Calculated properties

Compound; Symmetry; Functional; Compression modulus [GPa]
FeMoV2; Fm-3m, no. 225; DFT (PBEsol); 249